According to PBEsol, Er on the Sr site (Er_Sr) (8-fold site) in strontium hafnium oxide SrHfO3 (space group Cmcm) (1/8 substitution) (remark: doubtful) has a total magnetization of the cell of 2.259 Bohr magnetons and a maximum site-projected spin moment of 2.261 Bohr magnetons.
At the vdW-DF-C09 level, A15 Nb3Al shows a density of electronic states g(E) within roughly 0.4 eV on either side of the Fermi level of 1.289 states/eV per atom.
According to PET-OMat-S (machine-learned potential), a neutral vanadium-site vacancy (v_V) in VCo2Pt intermetallic (space group P4/mmm) (pure-element reservoirs, 32-atom supercell) has a ΔEf of 2.21 eV.
According to PBEsol, a neutral Pt-on-Cu antisite defect (Pt_Cu) in PtPd4Cu4 intermetallic (space group I4/mmm) (cell size N_atoms = 27) has a density of electronic states g(E) within roughly 0.4 eV on either side of the Fermi level of 0.993 states/eV per atom.
According to r2SCAN, the (001) face of MgYSc intermetallic (space group P4/nmm) (13.8-Å-thick slab) has a γ_surf of 1.27 J m⁻².
According to HSE06, neutral interstitial O (O_i) in titanium cobalt germanide Ti4Co7Ge6 (space group Im-3m) (pure-element reservoirs, 34-atom supercell) (remark: doubtful: it includes the strain energy of another functional's geometry) has a ΔEf of -0.79 eV.
At the BEEF-vdW level, the (110) face of Pt2Au intermetallic (space group I4/mmm) (4.0-Å-thick slab) shows a density of electronic states g(E) within roughly 0.2 eV on either side of the Fermi level of 1.769 states/eV per atom.
According to PBEsol, Rb2In2As2O (space group C2/m) has a modulus of rigidity (Hill average) of 17.59 GPa, an isotropic Young's modulus in the Voigt–Reuss–Hill (VRH) scheme of 43.58 GPa, a VRH Poisson's ratio of 0.239, a polycrystalline longitudinal sound velocity of 3.217 km/s and a polycrystalline shear wave velocity of 1.884 km/s.
At the r2SCAN level, the (11-20) face of WCo intermetallic (space group R-3m) (5.4-Å-thick slab) shows a net magnetization of 0.70 μB per atom.
At the r2SCAN+SOC level, Ca2Cu3ZnGa4 intermetallic (space group P-4m2) shows a density of electronic states g(E) within roughly 0.4 eV on either side of the Fermi level of 0.402 states/eV per atom.
At the PBEsol level, La substituting for Np in NpCo2 (space group Fd-3m) (12.5% La) (remark: doubtful) shows a density of electronic states g(E) within roughly 0.4 eV on either side of the Fermi level of 1.925 states/eV per atom, a total magnetization of the cell of 13.74 Bohr magnetons and a maximum site-projected spin moment of 2.414 Bohr magnetons.
According to HSE06, Si on the Ge site (Si_Ge) (8-fold site) in Ca5Ge3O (space group Fmmm) (1/12 substitution) (remark: doubtful: it includes the strain energy of another functional's geometry) has a substitutional energy of 0.53 eV.
At the HSE06 level, the (10-10) face of BaAu5 intermetallic (space group P6/mmm) (16.0-Å-thick slab) (remark: doubtful: it includes the strain energy of another functional's geometry) shows a γ_surf of 0.83 J m⁻².
According to PBEsol, Hf2CoSn intermetallic (space group P21/m) has a calculated electronic band gap of 0.00 eV.
At the r2SCAN level, C on the P site (C_P) (site 3 of 5) in Nb8AsP7 (space group Amm2) (1/14 substitution) shows a substitutional energy of 2.57 eV.
At the PBEsol level, Pb substituting for Ag (site 1 of 7) in Au3Ag7In2 (space group P3m1) (1 in 28) shows a density of electronic states g(E) within roughly 0.4 eV on either side of the Fermi level of 0.313 states/eV per atom.